NiTaO4(110) surface (I4_1md, #109), 4.6 Å film by SOGGA → magnetic moment per atom 0.17 μB per atom
In4GaAl2N7 (Cm, #8), neutral point defect V_In (site 4 of 4), 28-atom cell by PBEsol → net spin magnetic moment per cell 3 Bohr magnetons, maximum spin magnetic moment on a single atom 0.522 Bohr magnetons
Cd5ZnS4Te2 (P3m1, #156) by sX-LDA → calculated largest eigenvalue gap in the neighborhood of the Fermi level 0.279 eV, calculated energy of the lowest unoccupied state relative to the highest occupied state 0.279 eV
WCo3Ni4 (I4/mmm), neutral H interstitial, 32-atom cell by vdW-DF2 → electronic DOS in a window of about ±0.4 eV centered on the Fermi energy 1.061 states/eV per atom, spin polarization ratio near the Fermi energy -36.97 %, net spin magnetic moment per cell 18.05 Bohr magnetons, maximum spin magnetic moment on a single atom 1.725 Bohr magnetons
InAlTe3 (R3m), sheet, 2 layers by r²SCAN+D3(BJ) → electronic DOS in a window of about ±0.2 eV centered on the Fermi energy 0.300 states/eV per atom
MoSn4S10 (C2/m) by rVV10 → lowest optical-branch frequency at the BZ center (negative for an imaginary mode) -111.9 cm-1
TaPd(110) surface (P4/mmm, #123), 5.9 Å film by HSE06 (remark: doubtful: it includes the strain energy of another functional's geometry) → surface energy σ 2.42 J/m2
Sr3In4Al2 (C2/m, #12) by r²SCAN+D3(BJ)-ATM → E_form -0.47 eV atom⁻¹
LaNi2In (P6_3/mmc, #194), point defect Y_La, 1 in 8 by BEEF-vdW → electronic DOS in a window of about ±0.4 eV centered on the Fermi energy 0.715 states/eV per atom
TaRhNi4 (F-43m, #216), neutral point defect V_Rh, 24-atom cell, from the pure elements by MACE-MPA-0 (machine-learned potential) → defect formation enthalpy ΔH_f 2.30 eV
AcBr2I(001) surface (Cmcm, #63), 9.5 Å film by PBEsol → calculated direct gap E_g,dir 3.329 eV
V4Co5(100) surface (I4/mmm, #139), 7.6 Å film by PBEsol → electron work function 4.17 eV
Sc6ZrS8 (Fm-3m, #225), neutral point defect Zr_S (5-fold site), 30-atom cell, from the pure elements by HSE06 (remark: doubtful: it includes the strain energy of another functional's geometry) → defect formation enthalpy ΔH_f 3.89 eV
MgLi2SiSe3S (Cm) by PBEsol → mean nearest-neighbour (NN) distance of sulfur for a coordination number of 4 2.354 Å, mean nearest-neighbour (NN) distance of selenium for a coordination number of 4 2.471 Å
Y5Ir4Ni(110) surface (P4/mmm, #123), 9.4 Å film by HSE06 → electron work function 3.53 eV
CsRbAuP (Amm2, #38), point defect Te_P (6-fold site), 1 in 8 by HSE06 → calculated largest eigenvalue gap in the neighborhood of the Fermi level 1.193 eV, calculated energy of the lowest unoccupied state relative to the highest occupied state 0.000 eV
TiMo4(10-11) surface (R-3m, #166), 11.0 Å film by r2SCAN → electronic DOS in a window of about ±0.2 eV centered on the Fermi energy 0.763 states/eV per atom
Ba2Cu4SnSb3 (P-4m2), neutral Ba vacancy, 30-atom cell by PBEsol → electronic DOS in a window of about ±0.4 eV centered on the Fermi energy 0.393 states/eV per atom
Sr3PbO5 (P-43m, #215) by r2SCAN → CBM effective mass 0.38 m_e
W2AgCuAl8 (P312), Zr substituting for W (next to 9 Al and 3 Cu), 1 in 6 by r2SCAN → substitutional energy -0.57 eV
YWN2(001) surface (Pnma, #62), 10.4 Å film by r2SCAN → electron work function 4.26 eV
GaAl6P3As4 (C2/m, #12), point defect Zn_Al (next to 5 As and 1 P), 1 in 18 by HSE06 (remark: doubtful: it includes the strain energy of another functional's geometry) → substitutional energy 0.77 eV
Mg4CdBeS3Te3 (Cm, #8) by HSE06 → calculated band-gap energy 2.72 eV
RuIn2BiO8 (Cmmm, #65), neutral point defect Ru_In, 24-atom cell, from the pure elements by PBEsol (remark: doubtful) → defect formation enthalpy ΔH_f 1.18 eV